At the DFT-HSE06 level, Mn on Al's site in ScAl7N8 in Cm (an ordered alloy, on the 2a site with 4 N neighbours at a mean 1.91 Å) shows a Mn–N nearest-neighbour bond length for charge -1 of 2.05 Å and a Mn displacement from the ideal lattice site, charge state -1 of 0.04 Å.

According to DFT-HSE06, P substituting for Se in tetragonal MgZnSe2 in P-4m2, tetragonal (an ordered alloy) (remark: a charge may not be stable; the host's gap may be too narrow; not checked against measurements) has a (3+/2+) level relative to the valence band maximum of 0.13 eV, a (3+/2+) level's depth below the conduction band minimum of 2.81 eV, a (2+/1+) level relative to the valence band maximum of 0.21 eV, a (2+/1+) level's depth below the conduction band minimum of 2.73 eV, a (1+/0) level relative to the valence band maximum of 0.39 eV and a (1+/0) level's depth below the conduction band minimum of 2.55 eV.

At the r2SCAN + Kubo-Greenwood on PBEsol geometries level, a random distribution of Cl on the Si sublattice of orthorhombic NiSi in Pnma, orthorhombic (12.0 per 100 lattice sites, or 24% of the Si sites, atoms at rest, averaged over directions) (remark: a cell changed shape, which a film might not allow) shows a residual (zero-temperature) resistivity of 208 μΩ·cm and a concentration-normalised residual resistivity of the defects of 17 μΩ cm per % of sites.

According to PBEsol on r2SCAN geometries, Ga on Zr's site in amorphous Cu50Zr50 (mean over sites) (remark: not checked against measurements; a learned potential made the glass; only 1 site gave a value) has a substitution energy with bulk Ga and bulk Zr as reference states of -0.41 eV.

According to PBEsol ΔSCF on r2SCAN+rVV10 geometries, a C atom (bonded to H, O and 2 C; one of 4 alike) of intact adsorbed Hf(OiPr)4 on OH-terminated amorphous SiO2 (4.1 OH nm⁻²) (coverage 0.34 per nm²) (remark: not checked against measurements; one small patch, and a learned potential made the glass; the surface is metastable, as it has a lower form; at best metastable, as a reacted form is lower) has a core-level C 1s binding-energy shift (relative to C bonded to H, O and 2 C in gaseous Hf(OiPr)4) of -0.25 eV.

At the r2SCAN with half a core hole level, an O atom (neighbours In at 2.06 Å (which has 5 O), Zn at 2.10 Å (4 O), Zn at 2.15 Å (5 O), In at 2.29 Å (5 O); 2.8 Å from the defect) at an O vacancy (charge +2; the missing O was bonded to 2 In and 1 Zn; nearest metals Zn at 2.3 Å, In at 2.5 Å, In at 2.9 Å, Zn at 3.2 Å and In at 3.2 Å) in amorphous In-Zn oxide (In:Zn = 5:1) (1 eV broadening, energy scale calibrated to ZnO's measured peak) (remark: such values missed their lab check; a learned potential made the glass) shows an O K-edge absorption onset at a cross section of 0.25 Mb of 530.98 eV, an O K-edge XAS centroid (528–548 eV) of 538.30 eV, a photon energy of the 1st of 4 absorption maxima at the oxygen K edge of 533.2 eV, an energy position of oxygen K-edge XANES peak 2 of 4 of 535.9 eV, a photon energy at the 3rd of 4 O K-edge absorption maxima of 540.4 eV and an O K-edge XAS peak position (4th of 4 peaks) of 545.4 eV.

According to G0W0@ωB97X-D3(BJ)//ωB97X-D3(BJ), gaseous MoCl2(PMe3)2 (name: dichlorobis(trimethylphosphine)molybdenum) (remark: not checked against measurements; a ground state's spin is unsure) has a BE of occupied level 13 (levels counted from the highest, degeneracies grouped) of 10.9 eV, a BE of occupied level 14 (levels counted from the highest, degeneracies grouped) of 11.5 eV, a BE of occupied level 15 (levels counted from the highest, degeneracies grouped) of 11.8 eV, a BE of occupied level 16 (levels counted from the highest, degeneracies grouped) of 12.2 eV, a BE of occupied level 17 (levels counted from the highest, degeneracies grouped) of 14.0 eV and a BE of occupied level 18 (levels counted from the highest, degeneracies grouped) of 14.5 eV.

According to DFT-HSE06, Ni substituting for Sc in cubic Sc2O3 (on the 8a site with 6 O neighbours at a mean 2.12 Å) has a Ni–O nearest-neighbour bond length for charge +3 of 1.92 Å, a Ni displacement from the ideal lattice site, charge state +3 of 0.00 Å, a Ni–O nearest-neighbour bond length for charge +1 of 1.92 Å, a Ni displacement from the ideal lattice site, charge state +1 of 0.00 Å, a Ni–O nearest-neighbour bond length for charge 0 of 1.95 Å and a Ni displacement from the ideal lattice site, charge state 0 of 0.00 Å.

At the B3LYP-D4/C-PCM level, intermediate II of the aqueous-phase acid hydrolysis of Ge–O in Ge(OGeH3)(OH)2–OGeH3 (GeO2 cluster) with H3O⁺ (3 further explicit waters, etchant at 1 mol/L, associative path; at this point: adduct) shows a Ge(central)–O(leaving) bond length of 2.135 Å.

At the DFT-r2SCAN level, an O atom (bonded to 2 Ga and 2 Zn; to 1 Ga and 2 Zn without the defect; 3.10 Å from the defect) at interstitial H (charge -1; as H on metal; nearest metals Zn at 1.7 Å, Zn at 1.7 Å, Ga at 3.1 Å, Ga at 3.2 Å and Ga at 3.4 Å) in non-crystalline Ga-Zn oxide of metal composition Ga:Zn = 1:1 (remark: such values missed their lab check; a learned potential made the glass; usually not the lowest form at this charge) shows a nuclear quadrupole coupling constant C_Q of ¹⁷O of -2.86 MHz and an asymmetry parameter η of the electric field gradient tensor of 0.35.

According to DFT-HSE06, Cd substituting for Ga in luzonite Ga3AlAs4 in P-43m, cubic (an ordered alloy, with the pure elements as reservoirs) (remark: not checked against measurements) has a formation energy for E_F in the middle of the band gap of 0.93 eV, a thermodynamically stable charge state at E_F = E_VBM + E_g/2 of -1 e and a charge-state -1 formation energy (E_F at the VB maximum) of 1.76 eV.

According to ωB97M-V/SMD//B3LYP-D4, the wet-etch step in which H3PO4 in water breaks the Zr-O bond of the ZrO2 cluster model Zr(OH)F2-OZr(OH)3 (3 further explicit waters, etchant at 1 mol/L, a second alternative to the lowest path found, a path on which the metal first binds the new group) (remark: this method missed its lab check; the metal has fewer neighbors than in many solids, so may react far more easily than its film; the metal may hold too few waters; ωB97M-V's barriers on metals are below measured ones; forms with a further bridge, which can be much lower, were left out) has a Gibbs energy of activation at 25 °C taken as the largest increase from the reactants or any preceding minimum of 60.7 kJ mol⁻¹.

At the harmonic transition-state theory on optB88-vdW//rev-vdW-DF2 level, the reaction CH3CH2OH* → CH3CHOH* + H* on Ir(111) precovered with 7.8 CO per nm² (1.03 nm² cell) (remark: the same calculation in rev-vdW-DF2 missed its lab check on clean surfaces' barriers; the layer rearranges into a higher form than its reference, and a lower one may exist) shows a base-10 logarithm of the forward reaction rate constant in s⁻¹ at 200 °C of 1.2, a base-10 logarithm of the forward reaction rate constant in s⁻¹ at 300 °C of 3.2, a base-10 logarithm of the forward reaction rate constant in s⁻¹ at 400 °C of 4.6, a log10 of the reverse rate constant in s⁻¹ at 300 °C, per site at unit coverages of 5.7 and a log10 of the probability of reaction per impinging gas molecule at 300 °C, provided the layer does not block it of -8.9.

At the DFT-r2SCAN level, an O atom (bonded to 2 In and 2 Zn; 3.49 Å from the defect) at an O vacancy (charge +2; the missing O was bonded to 1 In, 1 Ga and 2 Zn; nearest metals Zn at 1.9 Å, Zn at 2.2 Å, Ga at 2.4 Å, In at 2.6 Å and Zn at 3.1 Å) in amorphous In-Ga-Zn oxide (In:Ga:Zn = 5:1:6) (remark: such values missed their lab check; a learned potential made the glass) shows a nuclear quadrupole coupling constant C_Q of ¹⁷O of 2.14 MHz and an asymmetry parameter η of the electric field gradient tensor of 0.63.

At the rev-vdW-DF2//r2SCAN+rVV10 level, the reaction O-H* + Ta(NtBu)(NEt2)3 → O-Ta(NtBu)(NEt2)2* + HNEt2 (first ligand exchange) on monoclinic HfO2(-111) ALD starting surface with 2.3 terminal hydroxyls and 2.3 bridging hydroxyls (OH) per nm² (1.31 nm² cell) (remark: r2SCAN+rVV10 missed its lab check on barriers; the path ends above the lowest product, and the step's own rise may be far lower) shows an overall kinetic barrier for reaction and desorption (largest cumulative climb between any state and a later one) of 1.03 eV.

According to RPBE ΔSCF on r2SCAN+rVV10 geometries, a surface Ti atom (bonded to 5 N, and to N of the adsorbate; level with the adsorbate-free surface's top heavy atom; one of 2 alike) beside the adsorbed product of the step SiH(NMe2)3 → SiH(NMe2)2* + NMe2* on TiN(100) (clean surface) (coverage 0.86 per nm²) (remark: its lab check passed, but had no case like this; the program warned about the relaxation's electronic state; its calibration, in a metal, may not carry over; the product may have lower forms) has a Ti 2p3/2 BE (vs. E_F, one-point calibration to experiment) of 454.96 eV.